DFT results

Calculations on W2Mo2Se5Te3 (space group P3m1) with optB88-vdW yield a mean electron mass of 0.79 m_e.
With DFT (r2SCAN), we obtain for Sn2Ge2SSe3 (space group R3m) (remark: doubtful: the gap is so narrow that the bands may be inverted) a mean electron mass of 0.28 m_e.